Formula  Space group  System  Theory  Remark  Result
ZrTaC2  P4/nmm  (100) surface, 6.4 Å film  DFT-PBEsol  -  workfunction 3.76 eV
CuGaRhTa  No. 216  neutral Cu vacancy, supercell of 32 atoms  hybrid DFT (HSE06)  -  computed maximum gap around the Fermi energy 0.399 eV; computed gap between the highest occupied and lowest unoccupied levels 0.000 eV
GaInSSe  No. 12  -  r2SCAN+D3(BJ)  -  unit cell dimension a 10.68 angstrom; unit-cell parameter b 3.851 angstrom; c-axis length 10.12 angstrom
GaMg4SiSn2Sr4  No. 6  -  r2SCAN+rVV10  -  D(E) averaged from about 0.4 eV below to about 0.4 eV above E_F 0.263 states/eV per atom
VMn2Co  Fm-3m  -  DFT (LDA)  doubtful: it includes the strain energy of another functional's geometry  formation energy per atom 0.08 eV per atom
AlN5Sc2Y2  No. 12  -  DFT (r2SCAN)  -  formation energy per atom -1.79 eV per atom
(010) Pt2Se2Y7 surface  No. 44  22.6 Å thick film  hybrid DFT (HSE06)  -  workfunction 3.59 eV
(100) Bi2Co2ScTa surface  No. 31  6.4 Å thick film  DFT (LDA)  -  EA 4.34 eV
N6Nb5Zr  No. 155  neutral antisite Nb on the Zr sublattice, 48-atom host supercell, chemical potentials taken from the elemental phases  mBEEF  doubtful: it includes the strain energy of another functional's geometry  formation enthalpy 1.18 eV
TbNbO4  C2/c  -  DFT (r2SCAN)  -  magnetic moment per atom 1.00 μ_B/atom
TiBi  P213  -  hybrid DFT (HSE06)  -  computed electronic band gap 0.00 eV
Cu4Ni4Zn  No. 139  Pd incorporated on the Cu sublattice, sublattice concentration 1/12  DFT-PBEsol  -  D(E) averaged from about 0.4 eV below to about 0.4 eV above E_F 1.077 states/eV per atom
S2SeTeW2  No. 8  two-dimensional structure, 2 monolayers  N12-SX  -  computed electronic band gap 1.23 eV
C6Ca3Mg  No. 6  -  DFT-PBEsol  -  v_t (polycrystal) 2.842 km s⁻¹; Debye temperature from elastic wave velocities 383.4 K
Zr2TiZn3  P4/mmm  (101) surface, 12.2 Å film  hybrid DFT (HSE06)  -  computed electronic band gap 0.00 eV
(100) MnNi3 surface  No. 139  7.0 Å thick film  DFT (r2SCAN)  not the ground state; doubtful: it includes the strain energy of another functional's geometry  specific surface energy 2.16 J/m²
PdTe4Ti  No. 164  neutral antisite Ti on the Pd sublattice, supercell of 24 atoms  DFT (r2SCAN)  -  D(E) averaged from about 0.4 eV below to about 0.4 eV above E_F 0.579 states/eV per atom
CuFe2S3  Pnma  (010) surface, 14.4 Å film  DFT (LDA)  -  computed electronic band gap 0.00 eV
Al3Ni2Ru3Ti2  No. 99  -  DFT-PBEsol  -  compression modulus 202 GPa
(110) Ga2SnTe surface  No. 122  6.5 Å thick film  hybrid DFT (HSE06)  doubtful: it includes the strain energy of another functional's geometry  specific surface energy 0.48 J/m²
GaHfPt6  No. 123  neutral N interstitial defect, 32-atom host supercell, chemical potentials taken from the elemental phases  DFT-PBEsol  -  formation enthalpy 2.73 eV
CoRhF6  R-3  (11-20) surface, 5.0 Å film  PBEsol+SOC  -  magnetic moment per atom 0.50 μ_B/atom
I6Na2U  No. 148  -  r2SCAN+SOC  -  largest single-site spin moment (m_max) 2.107 Bohr magnetons; largest magnitude of the atomic orbital moment μ_L 1.191 Bohr magnetons
In4GaAlSb6  Pmm2  Mg substituting for In (site 2 of 4), 1 in 8  r2SCAN+rVV10  doubtful  D(E) averaged from about 0.4 eV below to about 0.4 eV above E_F 0.375 states/eV per atom